Calculated properties

r2SCAN + one-dimensional multiphonon theory with HSE06 coupling gives B on C's site next to a vacancy of Si in 4H-SiC (P63mc) (on the hexagonal site of C and the hexagonal site of Si, net spin 0 μB at charge +1 and 1 μB at charge 0) (remark: one charge is never the lowest (negative U); the same atoms are lower as another defect; the spin is unsure; it has rearranged away from the named sites; the carrier changes its orbital on the way; from an extrapolated curve; such values missed their lab check badly, and real capture can be far faster) a direct multiphonon capture cross-section at 300 K (electron capture at charge +1) of 2.1e-14 cm².
HISS + one-dimensional multiphonon theory with HSE06 coupling predicts that the complex formed by phosphorus on the silicon site and oxygen in an interstitial position in beta-Si₃N₄ (net spin 1 μB at charge -2 and 0 μB at charge -3, in a metastable form at charge -2) (remark: it has rearranged away from the named sites; one charge is never the lowest (negative U); the repulsion is overstated; such values missed their lab check badly, and real capture can be far faster) has a direct multiphonon capture cross-section at 300 K (electron capture at charge -2) of 2e-22 cm².
HSE06 + one-dimensional multiphonon theory predicts that carbon on the oxygen site in hexagonal La₂O₃ (P3̄m1, no. 164) (net spin 1 μB at charge -1 and 0 μB at charge -2) (remark: other routes probably dominate; depends on where the coupling is taken; such values missed their lab check badly, and real capture can be far faster) has a direct multiphonon capture cross-section at 300 K (electron capture at charge -1) of 1.2e-22 cm², a direct multiphonon capture cross-section at 150 K (electron capture at charge -1) of 1e-23 cm², a direct multiphonon capture cross-section at 450 K (electron capture at charge -1) of 6.4e-22 cm², a direct multiphonon capture coefficient at 300 K (electron capture at charge -1) of 1.3e-15 cm³/s and an activation energy of the capture cross-section near 300 K (electron capture at charge -1) of 0.11 eV.
HISS + one-dimensional multiphonon theory with HSE06 coupling predicts that interstitial H next to interstitial O in monoclinic HfO2 (P21/c) (net spin 1 μB at charge 0 and 0 μB at charge -1) (remark: one charge is never the lowest (negative U); the host also self-traps holes; from an extrapolated curve; near or past the s-wave limit, so it only shows fast capture; such values missed their lab check badly, and real capture can be far faster) has a direct multiphonon capture cross-section at 300 K (hole capture at charge -1) of 1.4e-14 cm².